Calculated properties

TlCoTe2 (space group P-3m1), (0001) surface
functional: RPA, on RPBE's structures
ΔE_ads of OH at the RPA level: 0.33 eV

LuYAl2O6 (space group Pmn21), neutral Lu vacancy
functional: r2SCAN meta-GGA
total magnetic moment difference (cell with one vacancy minus perfect cell): 3 Bohr magnetons

Y3NpGe3 (space group R3c)
functional: r2SCAN meta-GGA
remark: the magnetic order is undecided
magnetic moment: 0.57 Bohr magnetons per atom

InSc₂TlTe₄ (space group R3̄m, no. 166)
functional: HSE06 hybrid DFT
theoretical energy gap: 0.00 eV

BaSiTeO6 (space group P312), (11-20) surface
functional: r2SCAN+rVV10
IP: 6.66 eV

GaNi₂Ge₂ (space group P3̄m1, no. 164)
functional: r2SCAN meta-GGA
shear modulus: 14 GPa
modulus of elasticity: 39 GPa

Bi₁₀Pt₂₆Sc₅ (space group I4, no. 79)
functional: r2SCAN meta-GGA
formation energy per atom: -0.68 eV per atom

MgBeTe2 (space group Pna21)
functional: derived from a search for surface states (r2SCAN+rVV10)
remark: may differ on a face or cut of like energy
fraction of the bulk semilocal band gap retained at the surface: 99 %

Ta₉C₂N₇ (011̄8) surface (space group R3̄m, no. 166)
functional: r2SCAN meta-GGA
surface energy per unit area: 2.74 J/m²

W₄TaRbS₁₀ (space group Amm2, no. 38)
functional: derived from HSE06, and from the study of doping limits (r2SCAN+rVV10, against HSE06's band edges)
energy difference between the n-type and p-type doping limits: 0.88 eV

W₇MnO₂₄ (space group P1̄, no. 2)
functional: r2SCAN+U
atomic volume: 13.1 Å³/atom

In₂Ta₇C₆ (space group P3̄m1, no. 164)
functional: r2SCAN meta-GGA
formation energy per atom: -0.59 eV per atom